Calculated properties

## Ba2TeF2 (P-3m1)
r2SCAN+rVV10 results
V/N: 28.4 Å³ per atom

## ScCuGe (P-62m), (11-21) surface
learned potential, on a structure that it relaxed and DFT didn't results
machine-learning force field (MLFF) adsorption energy ΔE_ads of O at a geometry relaxed only with the MLFF: -2.07 eV

## InCl3 (R-3c)
r2SCAN+rVV10 results
V/N: 24.1 Å³ per atom

## orthorhombic Cu1 K1 Te3 Zr1 (Cmcm, no. 63)
r2SCAN+rVV10 results
formation energy E_f of the most favorable swap defect between two different elements: 1.70 eV

## 4H-SiC, doped with 10^17.5 cm⁻³ Al, grown at 1500 °C with anion share 1
HSE06 defect energies in mass action results
remark: an upper limit
log10 of the compensating charge density in cm⁻³: 12

## monoclinic Si4 Ta3 Zr2 (P21/c, no. 14)
r2SCAN+rVV10 results
density ρ: 9.42 g/cm3
energy above the convex hull of competing phases: -67 meV per atom
cohesive energy (E_coh): 7.13 eV/atom
N(EF): 0.29 per eV per atom

## orthorhombic Cd1 Lu2 S4 (Pnma, no. 62), (1 0 1) slab
r2SCAN+rVV10 results
IP: 5.37 eV

## Pb3ZnGe4SiO14 (P3)
DFT (r2SCAN) results
density ρ: 6.63 g/cm3
cohesive energy (E_coh): 4.86 eV/atom

## tetragonal Cu1 Ga3 Tm1 (I4mm, no. 107), H in an interstitial position
DFT (r2SCAN) results
remark: 4f moments left out
single-atom hydrogen binding energy in the host: -0.66 eV
effective volume of one added hydrogen atom: 3.6 Å³
change in total magnetization of the cell upon insertion of one H atom: 0.00 μ_B

## monoclinic C4 Hf3 Mo2 (C2/m, no. 12)
DFT (PBEsol) results
heat of formation: -0.70 eV/atom

## AcRh (Fm-3m)
r2SCAN+rVV10 results
density ρ: 10.35 g/cm3
cohesive energy (E_coh): 5.42 eV/atom
N(EF): 0.088 per eV per atom

## Pd2ZrSn (Fm-3m), (100) surface
DFT (r2SCAN) results
surface energy per unit area: 1.60 J m-2

## hexagonal Au1 Ba1 (P63/mmc, no. 194), (10-10) slab
DFT (PBE) results
remark: perhaps lowered by a distortion
surface energy per unit area: 0.42 J m-2

## rhombohedral Se1 Ta1 Te1 (R3m, no. 160)
optB86b-vdW results
V/N: 24.4 Å³ per atom

## hexagonal In1 S2 Sc1 (P63/mmc, no. 194)
r2SCAN+rVV10 results
V/N: 22.1 Å³ per atom

## 20 µm of 3C-C, doped to 2e15 cm⁻³
Band-to-band tunnelling model with HSE06 gap and PBE momentum matrix elements results
remark: an upper limit
log10 of the tunneling current density at breakdown: -20 A/cm²

## KLuO2 (R-3m)
hybrid DFT (HSE06) results
calculated band-gap energy: 5.45 eV

## WSe2, doped with 10^19.5 cm⁻³ Nb, grown at 700 °C with anion share 0.5
VASP (PBEsol) results
log10 of the p-type carrier density in 1/cm³: 19.39
supersaturation Δμ: -0.680 eV

## rhombohedral Ba2 Pd1 Te1 (R-3m, no. 166)
r2SCAN+rVV10 results
heat of formation: -1.21 eV/atom

## orthorhombic H2 N2 Th1 (Pnma, no. 62), (0 0 1) slab
r2SCAN+rVV10 results
surface energy per unit area: 0.84 J m-2

## pyrochlore Sm2Hf2O7, (1 1 0) slab
DFT (r2SCAN) results
surface energy per unit area: 1.50 J m-2

## orthorhombic Gd3 Ni1 (Pnma, no. 62), H in an interstitial position
DFT (r2SCAN) results
single-atom hydrogen binding energy in the host: 0.91 eV
effective volume of one added hydrogen atom: -1.7 Å³
change in total magnetization of the cell upon insertion of one H atom: -0.53 μ_B

## cubic Ba2 La6 Te7 (Fm-3m, no. 225)
r2SCAN+rVV10 results
magnetic moment per atom: 0.00 μ_B/atom

## orthorhombic Ca1 Cs1 F7 Zr1 (Cmcm, no. 63)
PBE0 results
calculated Eg (direct): 9.23 eV
density ρ: 3.84 g/cm3

## triclinic Br2 F6 Na3 Ta1 (P-1, no. 2)
r2SCAN+rVV10 results
density ρ: 3.90 g/cm3
energy above the convex hull of competing phases: 38 meV per atom
cohesive energy (E_coh): 4.55 eV/atom

## Th3P4-type hafnium(IV) nitride
DFT (r2SCAN) results
heat of formation: -1.79 eV/atom

## AlOF (Pmn21), (010) surface
DFT (r2SCAN) results
surface energy per unit area: 0.51 J m-2

## hexagonal Ba1 C6 (P63/mmc, no. 194)
r2SCAN+rVV10 results
magnetic moment per atom: 0.00 μ_B/atom

## triclinic As1 F9 Pb1 (P-1, no. 2)
optB86b-vdW results
density ρ: 4.96 g/cm3
energy above the convex hull of competing phases: 20 meV per atom

## La2Zr3Pt3 (Cmcm)
a learned potential, which relaxed it where DFT didn't results
equilibrium volume predicted by a machine-learned interatomic potential: 22.08 Å³ per atom
energy of formation from structural optimisation using only a machine-learning force field: -0.778 eV/atom
energy above hull (E_hull) from relaxation with only a machine learning interatomic potential: 92 meV per atom

## hexagonal Ba3 Mg1 S3 Te2 (P63/mcm, no. 193), (10-10) slab
r2SCAN+rVV10 results
work function Φ: 3.97 eV

## orthorhombic Co1 Ge2 Th1 (Cmcm, no. 63)
DFT (PBEsol) results
heat of formation: -0.74 eV/atom